Simulation summary

## baddeleyite-type HfO2, Ba at the Hf position paired with the H interstitial, charge 0, spin 1/2, about C1 symmetry, nucleus: Hf with 8 O at 2.04 to 2.88 Å, 2.15 Å from the atom with the most spin
DFT-HSE06 results
remark: this charge is never the stable one; the isotropic part lacks core polarization
isotropic ¹⁷⁷Hf hyperfine coupling a: -9.99 MHz
axial ¹⁷⁷Hf hyperfine coupling b (A∥ = a + 2b): -0.53 MHz

## ordered Hf0.5Zr0.5O2 (space group #7), Ga at the Hf position paired with Ta at the Hf position, polar orthorhombic phase, Hf and Zr in alternate (001) planes, charge +1, spin 1/2, about C1 symmetry, nucleus: Hf with 7 O at 2.03 to 2.37 Å, 2.37 Å from the atom with the most spin
DD-PBE0 on HSE06 geometries results
remark: a lower, rearranged state exists; the isotropic part lacks core polarization
isotropic ¹⁷⁷Hf hyperfine coupling a: -11.6 MHz
axial ¹⁷⁷Hf hyperfine coupling b (A∥ = a + 2b): 0.35 MHz

## hafnon (HfSiO4), La at the Hf position paired with P at the Si position, charge +1, spin 1/2, about C2v symmetry, nucleus: Hf with 8 O at 2.08 to 2.34 Å, 2.15 Å from the atom with the most spin, mean of 2 alike
DD-PBE0 on HSE06 geometries results
remark: the isotropic part lacks core polarization
isotropic ¹⁷⁷Hf hyperfine coupling a: -15.4 MHz
axial ¹⁷⁷Hf hyperfine coupling b (A∥ = a + 2b): 2.76 MHz

## α-quartz GeO2 (space group #152), Hf at the Ge position paired with N at the O position, charge +1, spin 1, about C1 symmetry, nucleus: Hf with 4 O at 1.90 to 2.27 Å and 1 N at 2.35 Å, part of the defect, 2.35 Å from the atom with the most spin
DFT-HSE06 results
remark: the isotropic part lacks core polarization
isotropic ¹⁷⁷Hf hyperfine coupling a: -14.2 MHz
axial ¹⁷⁷Hf hyperfine coupling b (A∥ = a + 2b): -0.36 MHz

## hexagonal La2O3 (space group #164), Hf at the La position paired with Hf at the La position, charge -1, spin 1/2, about C1 symmetry, nucleus: Hf with 5 O at 2.05 to 2.16 Å, part of the defect, 7.63 Å from the atom with the most spin
r²SCAN on HSE06 geometries results
remark: this charge is never the stable one; the cell is far too small for this state; the isotropic part lacks core polarization
isotropic ¹⁷⁷Hf hyperfine coupling a: 5.26 MHz
axial ¹⁷⁷Hf hyperfine coupling b (A∥ = a + 2b): 0.08 MHz

## 2H-AlN, C at the N position paired with Hf at the Al position, charge -1, spin 1/2, about Cs symmetry, nucleus: Hf with 1 C at 2.05 Å and 3 N at 2.06 to 2.14 Å, part of the defect and with the most spin
r²SCAN on HSE06 geometries results
remark: hardly checked against measurements for such a metal; the orbital term is left out, and may be large; the isotropic part lacks core polarization
isotropic ¹⁷⁷Hf hyperfine coupling a: 95.7 MHz
axial ¹⁷⁷Hf hyperfine coupling b (A∥ = a + 2b): 22.3 MHz